DFT results

1. ZnHgCdSe$_3$ (Imm2, orthorhombic), uniaxial strain ε = -0.75% along [100]: Stillinger-Weber (force field) energy relative to the unstrained cell 0.349 meV/atom, uniaxial stress, positive in tension -0.572 GPa
2. YSi$_2$NbO$_8$ (I-4m2, tetragonal): DFT-LDA (remark: doubtful: it includes the strain energy of another functional's geometry) energy of formation -3.25 eV per atom
3. Zn$_6$Cd$_2$S$_5$Se$_3$ (P3m1, trigonal): HSE06@PBE computed smallest direct gap 1.738 eV
4. ZnCdO$_2$ (P3m1, trigonal), -2.25% (0001) biaxial strain, out-of-plane dimension fixed: GGA-PBEsol energy relative to the unstrained cell 11.35 meV/atom, mean in-plane stress, positive in tension -5.833 GPa
5. ScInZn$_3$O$_6$ (R3m, rhombohedral), uniaxial strain ε = +1% along [11-20]: PET-OMAD-S (machine-learned potential) volume 12.5 Å³ per atom
6. GaAlNSb (Pmm2): GGA-PBE volume 18.9 Å³ per atom
7. GaSbSe$_2$Te, nanosheet, biaxially strained in plane by +3%: DFT-LDA (remark: doubtful) ionization potential 5.59 eV
8. MoWS$_2$Se$_2$ (P-6m2, hexagonal), +1% strain along the [1-100] axis, no transverse cell relaxation: PBE+D3(BJ) mean electron mass 0.62 electron masses
9. PbGe$_{11}$ (P3m1, trigonal): GGA-PBE energy of formation 0.09 eV per atom
10. YAgS$_2$ (R-3m, rhombohedral), in the NaYS$_2$ lattice: GGA-PBEsol elastic constant C11 104.7 GPa, elastic constant C12 42.64 GPa, elastic constant C13 28.79 GPa, elastic constant C33 59.88 GPa, elastic constant C44 -17.38 GPa
11. MoSSe, nanosheet, biaxially strained in plane by -1%: GFN1-xTB (tight binding) lowest optical phonon at the zone centre (negative if imaginary) 104.2 cm⁻¹
12. YGa2N3 (P-3m1): GGA-PBE bulk modulus 176 GPa